Computed values

Zn2SnO4 (P4122) with 12.5% of the Zn sites occupied by Mo (3.1×10²¹ cm⁻³), r2SCAN cell dimensions of the dopant-free crystal, periodic neutral dopants on 6-coordinate sites with O ligands, spin-orbit effects excluded / DFT-r2SCAN (remark: not checked against measurements; the valence band edge is ill-defined) / calculated mean energy of the majority-spin Mo d level in the gap (above the valence band edge) 1.80 eV / calculated bottom of the majority-spin Mo d level in the gap (above the valence band edge) 1.43 eV / calculated top of the majority-spin Mo d level in the gap (above the valence band edge) 2.01 eV / filling of the majority-spin Mo d level in the gap 100 % / share on Mo of the majority-spin Mo d level in the gap 78 %